First-principles data

r²SCAN+rVV10 predicts that the reaction Ru(EtCp)2 → C14H17Ru* + H* (by C-H scission, on the surface's metal atoms; Ru(EtCp)2 = bis(ethylcyclopentadienyl)ruthenium) at a full inhibitor layer of diethyl disulfide (bound by Et2S2 → 2 C2H5S*; 2.8 per nm²) on clean (100) surface of TiN (1.78 nm² cell) (remark: not checked against measurements; from a constrained structure, not a true saddle; its electronic state is in doubt) has an ETS relative to the separated reactants of 2.19 eV, a transition-state energy relative to the adsorbed state of 2.85 eV and a ΔETS, inhibited minus uninhibited surface, each at its best site of 1.86 eV. rev-vdW-DF2//r²SCAN+rVV10 predicts that the reaction C3H9Si* + H2 → C3H10Si + H* at a full inhibitor layer of (dimethylamino)trimethylsilane (bound by SiMe3(NMe2) + H* → SiC3H9* + C2H7N; 2.8 per nm²) on native oxide of Co metal (wurtzite CoO(0001) model, 5.7 bridging OH groups per nm²) (1.40 nm² cell) (remark: r2SCAN+rVV10 missed its lab check on layers' densities and losses; this method nearly closes the oxide's gap) has an ETS relative to the separated reactants of 1.35 eV, a largest step barrier relative to a minimum on the path of 1.15 eV, a reaction energy from the separated reactants to the adsorbed products of 0.90 eV, a reaction energy from the separated reactants to the separated products of 1.49 eV and a desorption energy of the gaseous by-product of 0.60 eV. rev-vdW-DF2//r²SCAN+rVV10 predicts that the reaction CoCp(CO)2 → Co(C5H5)(CO)* + CO* (CoCp(CO)2 = dicarbonyl(cyclopentadienyl)cobalt) at a full inhibitor layer of (dimethylamino)trimethylsilane (bound by SiMe3(NMe2) → SiC5H14N* + ½ H2; 2.0 per nm²) on bare Co(0001) (1.47 nm² cell) (remark: not checked against measurements; from a constrained structure, not a true saddle) has an ETS relative to the separated reactants of -1.18 eV, a transition-state energy relative to the adsorbed state of 0.39 eV and a ΔETS, inhibited minus uninhibited surface, each at its best site of 1.21 eV. rev-vdW-DF2//r²SCAN+rVV10 predicts that the reaction Al(iBu)3 → C12H26Al* + H* (by C-H scission; Al(iBu)3 = triisobutylaluminium) at a full inhibitor layer of aniline (bound by aniline → C6H6N* + ½ H2; 5.4 per nm²) on clean (111) surface of copper (1.48 nm² cell) (remark: not checked against measurements; a surface atom is drawn up, over an unknown barrier; an unconfirmed saddle) has an ETS relative to the separated reactants of 1.49 eV, a transition-state energy relative to the adsorbed state of 2.12 eV and a ΔETS, inhibited minus uninhibited surface, each at its best site of 1.95 eV. optB88-vdW//r²SCAN+rVV10 predicts that the reaction Hf(NO3)4 → Hf(NO3)3* + NO3* at a full inhibitor layer of acetic acid (bound by AcOH + OH* → C2H3O2* + H2O; 6.7 per nm²), less one molecule per cell, on amorphous HfO2 with 6.7 OH/nm² (1.19 nm² cell) (remark: not checked against measurements; an unconfirmed saddle; one patch of a glass that a learned potential made) has an ETS relative to the separated reactants of 0.17 eV, a transition-state energy relative to the adsorbed state of 1.80 eV and a ΔETS, inhibited minus uninhibited surface, each at its best site of 2.27 eV. optB88-vdW//r²SCAN+rVV10 gives the reaction MoCl5 → MoCl4* + Cl* on hydroxylated hexagonal La2O3(0001) (10.0 OH/nm²) (1.20 nm² cell) (remark: r2SCAN+rVV10 missed its lab check on barriers; a higher saddle may lie on the way; a lower path may exist; other bonds change too; the slab has a lower form; the surface has many forms, and lower ones may exist) an ETS relative to the separated reactants of -3.89 eV. rev-vdW-DF2//r²SCAN+rVV10 gives the reaction Hf(NEtMe)4 → C12H31HfN4* + H* (by C-H scission; Hf(NEtMe)4 = tetrakis(ethylmethylamido)hafnium) on disordered RuO2 layer on Ru(0001), with 3.8 OH per nm² (a model of ruthenium's native oxide) (1.57 nm² cell) (remark: r2SCAN+rVV10 missed its lab check on barriers; a structure isn't fully relaxed; its electronic state is in doubt; one patch of a glass that a learned potential made) an ETS relative to the separated reactants of -1.94 eV. HSE06-D3(BJ)//r²SCAN+rVV10 gives the reaction O-H* + RuCpEt(CO)2 → O-RuEt(CO)2* + CpH (RuCpEt(CO)2 = dicarbonyl(cyclopentadienyl)(ethyl)ruthenium) at a full inhibitor layer of acetic acid (bound by AcOH + OH* → C2H3O2* + H2O; 3.4 per nm²) on amorphous SiO2 with 4.1 OH/nm² (1.45 nm² cell) (remark: not checked against measurements; one patch of a glass that a learned potential made; the slab has a lower form) an ETS relative to the separated reactants of 1.94 eV, a transition-state energy relative to the adsorbed state of 2.70 eV, a ΔETS, inhibited minus uninhibited surface, each at its best site of 1.47 eV, a reaction energy from the separated reactants to the adsorbed products of 0.96 eV and a reaction energy from the separated reactants to the separated products of 1.00 eV. optB88-vdW//r²SCAN+rVV10 gives the reaction [C6H6N]* + Si(OH)(OtBu)3 → OH* + [C6H6N]Si(OtBu)3* (Si(OH)(OtBu)3 = tris(tert-butoxy)(hydroxy)silane) at a full inhibitor layer of aniline (bound by aniline → C6H6N* + ½ H2; 2.7 per nm²) on clean (110) surface of tungsten (1.48 nm² cell) (remark: not checked against measurements; an unconfirmed saddle) an ETS relative to the separated reactants of 0.35 eV and a transition-state energy relative to the adsorbed state of 1.66 eV. ωB97M-V//r²SCAN+rVV10 gives the reaction [C8H11O2Si]* + Mo(CO)6 → [C8H11O2Si]Mo(CO)5* + CO at a full inhibitor layer of trimethoxy(phenyl)silane (bound by SiPh(OMe)3 + H* → SiC8H11O2* + CH4O; 1.8 per nm²), less one molecule per cell, on amorphous Al2O3 with 7.2 OH/nm² (1.11 nm² cell) (remark: not checked against measurements; one patch of a glass that a learned potential made; the slab has a lower form) an ETS relative to the separated reactants of 0.55 eV, a transition-state energy relative to the adsorbed state of 1.41 eV, a reaction energy from the separated reactants to the adsorbed products of -0.10 eV and a reaction energy from the separated reactants to the separated products of 0.10 eV. rev-vdW-DF2//r²SCAN+rVV10 gives the reaction Ru(acac)3 → Ru(acac)2* + acac* (Ru(acac)3 = tris(acetylacetonato)ruthenium) on bare TaN(100) (cubic, distorted) (1.54 nm² cell) (remark: r2SCAN+rVV10 missed its lab check on barriers; a structure isn't fully relaxed; from a constrained structure, not a true saddle; its electronic state is in doubt; the ideal slab's distortion is peculiar to this cell) an ETS relative to the separated reactants of -5.51 eV. r²SCAN+rVV10 predicts that the reaction MoCl5 → MoCl4* + Cl* at a full inhibitor layer of (dimethylamino)trimethylsilane (bound by SiMe3(NMe2) + H* → SiC3H9* + C2H7N; 2.8 per nm²) on hydroxylated wurtzite ZnO(0001) (5.6 bridging OH/nm²) (1.44 nm² cell) (remark: not checked against measurements; the polar slab has an unscreened field; the top may be a constrained point on the way into the layer) has an ETS relative to the separated reactants of 0.04 eV and a ΔETS, inhibited minus uninhibited surface, each at its best site of 4.32 eV.